{"compound": "La2Tc3O9", "space_group": "P-3c1", "system": "element: Tc", "method": "PBEsol+U+V", "mean U by linear response [eV]": 4.95, "mean V to the ligands by linear response [eV]": 1.15, "d share of the valence-band top by PBEsol+U+V [%]": 35}
{"compound": "Na2CuNiF6", "space_group": "P21/c", "system": "element: Ni", "method": "PBEsol+U+V", "mean U by linear response [eV]": 7.64, "mean V to the ligands by linear response [eV]": 1.07, "d share of the valence-band top by PBEsol+U+V [%]": 27}
{"compound": "BaTmCuFeO5", "space_group": "P4mm", "system": "element: Cu", "method": "PBEsol+U+V", "mean U by linear response [eV]": 9.82, "mean V to the ligands by linear response [eV]": 0.97, "d share of the valence-band top by PBEsol+U+V [%]": 11}
{"compound": "rutile MnO2", "system": "element: Mn", "method": "PBEsol+U+V", "mean U by linear response [eV]": 7.71, "mean V to the ligands by linear response [eV]": 1.44, "d share of the valence-band top by PBEsol+U+V [%]": 0.00}